Calculated properties

amorphous In-Zn oxide (In:Zn = 1:3), O atom (bonded to 4 Zn at 1.96 to 2.05 Å), defect-free, quenched sample 5; r²SCAN (remark: such values missed their lab check; a learned potential made the glass); ¹⁷O quadrupolar coupling constant C_Q: -1.50 MHz; η (EFG): 0.79
a-InGaZnO (In:Ga:Zn = 5:1:6), O atom (bonded to 2 In and 1 Zn; 3.39 Å from the defect) at interstitial H (charge -1; as a hydroxyl; nearest metals Zn at 2.3 Å, Zn at 2.6 Å, In at 2.7 Å, In at 2.9 Å and In at 2.9 Å); HSE06 on r²SCAN geometries (remark: such values missed their lab check; a learned potential made the glass; it may ionize in a larger cell; metals trap two of the electrons, and in HSE06 such forms are almost never as stable as charge +1; includes a lasting rearrangement of the glass); ¹⁷O quadrupolar coupling constant C_Q: 5.87 MHz
a-InZnO (In:Zn = 2:1), O atom (bonded to 4 In; 3.27 Å from the defect) at an O vacancy holding one H (charge +1; as H on metal; the missing O was bonded to 2 In and 2 Zn; nearest metals Zn at 2.2 Å, Zn at 2.3 Å, In at 2.3 Å, In at 2.6 Å and In at 3.0 Å); LAK on r²SCAN geometries (remark: such values missed their lab check; a learned potential made the glass); ¹⁷O quadrupolar coupling constant C_Q: -1.55 MHz
a-InGaZnO (In:Ga:Zn = 2:1:3), O atom (bonded to 1 In and 2 Zn at 1.87 to 2.10 Å), defect-free, quenched sample 4; HSE06 on r²SCAN geometries (remark: such values missed their lab check; a learned potential made the glass); ¹⁷O quadrupolar coupling constant C_Q: 4.27 MHz
amorphous Ga-Zn oxide (Ga:Zn = 2:1), O atom (bonded to 3 Ga at 1.83 to 1.99 Å), defect-free, quenched sample 4; r²SCAN (remark: such values missed their lab check; a learned potential made the glass); ¹⁷O quadrupolar coupling constant C_Q: 5.58 MHz; η (EFG): 0.16
a-InGaZnO (In:Ga:Zn = 1:1:2), O atom (bonded to 1 Ga and 3 Zn; 3.17 Å from the defect) at an O vacancy (charge +2; the missing O was bonded to 1 Ga and 3 Zn; nearest metals Zn at 2.1 Å, Zn at 2.3 Å, Ga at 2.9 Å, Zn at 2.9 Å and Zn at 3.4 Å); LAK on r²SCAN geometries (remark: such values missed their lab check; a learned potential made the glass); ¹⁷O quadrupolar coupling constant C_Q: 3.58 MHz
amorphous InGaZnO4 of low density (5.53 g/cm³), O atom (bonded to 2 In and 1 Ga; 2.68 Å from the defect) at interstitial H (charge +1; as a hydroxyl; nearest metals In at 2.7 Å, In at 2.8 Å, In at 3.0 Å, Ga at 3.2 Å and Ga at 3.3 Å); LAK on r²SCAN geometries (remark: such values missed their lab check; a learned potential made the glass; includes a lasting rearrangement of the glass); ¹⁷O quadrupolar coupling constant C_Q: 4.37 MHz
a-GaZnO (Ga:Zn = 1:2), O atom (bonded to 2 Ga and 1 Zn; 3.23 Å from the defect) at an O vacancy holding two H (charge 0; as two H on metals; the missing O was bonded to 1 Ga and 3 Zn; nearest metals Ga at 1.8 Å, Zn at 2.1 Å, Zn at 2.2 Å, Zn at 3.1 Å and Zn at 3.2 Å); LAK on r²SCAN geometries (remark: such values missed their lab check; a learned potential made the glass; includes a lasting rearrangement of the glass); ¹⁷O quadrupolar coupling constant C_Q: 4.87 MHz
a-InGaZnO (In:Ga:Zn = 2:3:1), O atom (bonded to 1 In and 2 Ga at 1.84 to 2.13 Å), defect-free, quenched sample 6; r²SCAN (remark: such values missed their lab check; a learned potential made the glass); ¹⁷O quadrupolar coupling constant C_Q: 6.27 MHz; η (EFG): 0.52
amorphous In-Ga-Zn oxide (In:Ga:Zn = 1:4:1), O atom (bonded to 3 Ga at 1.84 to 1.95 Å), defect-free, quenched sample 3; HSE06 on r²SCAN geometries (remark: such values missed their lab check; a learned potential made the glass); ¹⁷O quadrupolar coupling constant C_Q: 4.76 MHz
a-InGaO (In:Ga = 1:1), O atom (bonded to 3 Ga; 3.94 Å from the defect) at an O vacancy (charge +2; the missing O was bonded to 1 In and 2 Ga; nearest metals Ga at 2.1 Å, In at 2.3 Å, Ga at 2.4 Å, Ga at 3.0 Å and In at 3.5 Å); HSE06 on r²SCAN geometries (remark: such values missed their lab check; a learned potential made the glass); ¹⁷O quadrupolar coupling constant C_Q: 4.62 MHz
a-InGaZnO (In:Ga:Zn = 5:1:3), O atom (neighbours Ga at 1.89 Å (which has 4 O), Zn at 1.92 Å (4 O), Zn at 2.04 Å (4 O); 3.27 Å from the defect) at interstitial H (charge -1; as H on metal; nearest metals In at 1.8 Å, In at 1.9 Å, Zn at 2.7 Å, Zn at 3.4 Å and In at 3.4 Å); LAK on r²SCAN geometries (remark: such values missed their lab check; a learned potential made the glass; usually not the lowest form at this charge; includes a lasting rearrangement of the glass); ¹⁷O quadrupolar coupling constant C_Q: 3.87 MHz; η (EFG): 0.51
am-Ga2O3, O atom (bonded to 3 Ga; 3.13 Å from the defect) at an O vacancy holding two H (charge 0; as two H on metals; the missing O was bonded to 3 Ga; nearest metals Ga at 1.6 Å, Ga at 2.0 Å, Ga at 2.1 Å, Ga at 3.0 Å and Ga at 3.6 Å); HSE06 on r²SCAN geometries (remark: such values missed their lab check; a learned potential made the glass); ¹⁷O quadrupolar coupling constant C_Q: 5.34 MHz
a-GaZnO (Ga:Zn = 1:1), O atom (bonded to 2 Ga and 1 Zn; 3.10 Å from the defect) at interstitial H (charge +1; as a hydroxyl; nearest metals Ga at 2.4 Å, Zn at 2.6 Å, Zn at 2.9 Å, Ga at 3.2 Å and Zn at 3.2 Å); r²SCAN (remark: such values missed their lab check; a learned potential made the glass; includes a lasting rearrangement of the glass); ¹⁷O quadrupolar coupling constant C_Q: 5.60 MHz; η (EFG): 0.35
a-InGaO (In:Ga = 1:2), O atom (bonded to 1 In and 2 Ga at 1.87 to 2.18 Å), defect-free, quenched sample 5; r²SCAN (remark: such values missed their lab check; a learned potential made the glass); ¹⁷O quadrupolar coupling constant C_Q: 4.91 MHz; η (EFG): 0.34
amorphous In-Zn oxide (In:Zn = 1:1), O atom (bonded to 2 In and 2 Zn; 2.41 Å from the defect) at an O vacancy (charge +2; the missing O was bonded to 2 In and 2 Zn; nearest metals Zn at 2.4 Å, In at 2.5 Å, Zn at 2.7 Å, In at 2.8 Å and Zn at 2.9 Å); HSE06 on r²SCAN geometries (remark: such values missed their lab check; a learned potential made the glass); ¹⁷O quadrupolar coupling constant C_Q: 3.06 MHz
a-InZnO (In:Zn = 1:5), O atom (bonded to 2 In and 1 Zn at 1.96 to 2.14 Å), defect-free, quenched sample 3; r²SCAN (remark: such values missed their lab check; a learned potential made the glass); ¹⁷O quadrupolar coupling constant C_Q: 5.38 MHz; η (EFG): 0.25
a-InGaZnO (In:Ga:Zn = 4:1:1), O atom (bonded to 2 In and 1 Ga; 3.40 Å from the defect) at an O vacancy holding one H (charge +1; as H on metal; the missing O was bonded to 2 In, 1 Ga and 1 Zn; nearest metals Ga at 1.6 Å, Zn at 2.1 Å, In at 2.4 Å, In at 2.5 Å and Ga at 3.2 Å); r²SCAN (remark: such values missed their lab check; a learned potential made the glass); ¹⁷O quadrupolar coupling constant C_Q: 5.67 MHz; η (EFG): 0.15
a-InGaO (In:Ga = 1:5), O atom (bonded to 3 Ga; 2.90 Å from the defect) at an O vacancy (charge 0; the missing O was bonded to 4 Ga; nearest metals Ga at 1.9 Å, Ga at 1.9 Å, Ga at 2.4 Å, Ga at 2.8 Å and Ga at 3.1 Å); LAK on r²SCAN geometries (remark: such values missed their lab check; a learned potential made the glass; includes a lasting rearrangement of the glass); ¹⁷O quadrupolar coupling constant C_Q: 6.34 MHz
amorphous In-Ga-Zn oxide (In:Ga:Zn = 1:3:6), O atom (bonded to 1 Ga and 2 Zn; 2.86 Å from the defect) at two interstitial H from a split H2 (charge 0; as one H on metal and a hydroxyl; the metals nearest to either H are Zn at 1.7 Å, Zn at 1.8 Å, Ga at 2.3 Å, Zn at 2.5 Å and In at 2.7 Å); HSE06 on r²SCAN geometries (remark: such values missed their lab check; a learned potential made the glass); ¹⁷O quadrupolar coupling constant C_Q: 5.24 MHz
a-GaZnO (Ga:Zn = 1:5), O atom (bonded to 4 Zn; 2.58 Å from the defect) at interstitial H (charge -1; as H on metal; nearest metals Zn at 1.8 Å, Zn at 1.8 Å, Zn at 2.6 Å, Zn at 2.8 Å and Zn at 2.8 Å); HSE06 on r²SCAN geometries (remark: such values missed their lab check; a learned potential made the glass; usually not the lowest form at this charge); ¹⁷O quadrupolar coupling constant C_Q: -2.25 MHz
amorphous In-Ga-Zn oxide (In:Ga:Zn = 10:1:1), O atom (bonded to 2 Ga and 1 Zn at 1.86 to 1.97 Å), defect-free, quenched sample 6; HSE06 on r²SCAN geometries (remark: such values missed their lab check; a learned potential made the glass); ¹⁷O quadrupolar coupling constant C_Q: 4.71 MHz
a-GaZnO (Ga:Zn = 5:1), O atom (bonded to 2 Ga and 2 Zn; 3.52 Å from the defect) at interstitial H (charge -1; as a hydroxyl; nearest metals Ga at 2.3 Å, Ga at 2.4 Å, Ga at 2.6 Å, Zn at 2.7 Å and Ga at 3.1 Å); r²SCAN (remark: such values missed their lab check; a learned potential made the glass; metals trap two of the electrons); ¹⁷O quadrupolar coupling constant C_Q: 3.47 MHz; η (EFG): 0.67
a-InGaZnO (In:Ga:Zn = 3:1:2), O atom (bonded to 3 In and 1 Zn; 2.91 Å from the defect) at an O vacancy holding one H (charge +1; as H on metal; the missing O was bonded to 3 In and 1 Ga; nearest metals Ga at 1.9 Å, In at 2.2 Å, In at 2.3 Å, In at 2.7 Å and Zn at 3.0 Å); r²SCAN (remark: such values missed their lab check; a learned potential made the glass); ¹⁷O quadrupolar coupling constant C_Q: -2.42 MHz; η (EFG): 0.86